First-principles data

formula & space group & system & theory & remark & result \\
\hline
FeSi-type RuSi & No. 198 & +1% [110] uniaxial strain & HSE & - & lowest optical phonon frequency at Γ (imaginary shown as negative) 176.8 1/cm \\
wolframite-type NiMoO$_4$ & No. 13 & (001)-plane biaxial strain: -3% & GGA-PBEsol & not the ground state & lowest optical phonon frequency at Γ (imaginary shown as negative) 109.7 1/cm \\
K4SeSO6 & P3m1 & -3% biaxial strain in the (0001) plane, other dimensions held & r2SCAN+D3(BJ) & - & lowest optical phonon frequency at Γ (imaginary shown as negative) -71.34 1/cm; average high-frequency dielectric constant 2.556; n$_∞$ (orientational average) 1.599; optical anisotropy Δn (n$_e$ − n$_o$) -0.044 \\
In$_2$Al$_4$P$_5$As & No. 156 & - & r2SCAN+D3(BJ) & - & lowest optical phonon frequency at Γ (imaginary shown as negative) 42.59 1/cm; average high-frequency dielectric constant 8.091; n$_∞$ (orientational average) 2.845; optical anisotropy Δn (n$_e$ − n$_o$) 0.031 \\
CuCrSe$_2$ & No. 160 & at a pressure of 15 GPa & HSE & - & lowest optical phonon frequency at Γ (imaginary shown as negative) 96.22 1/cm \\
ZrPdIn5 & P4/mmm & - & PET-MAD-S 1.6 (machine-learned potential) & - & lowest optical phonon frequency at Γ (imaginary shown as negative) 71.49 1/cm \\
Pd$_5$In & No. 65 & - & r²SCAN & - & lowest optical phonon frequency at Γ (imaginary shown as negative) 112.4 1/cm \\
LiHg$_2$AlSe$_4$ & No. 82 & under biaxial strain of +3% in the (110) plane, other dimensions fixed & GGA-PBEsol & - & lowest optical phonon frequency at Γ (imaginary shown as negative) 29.77 1/cm \\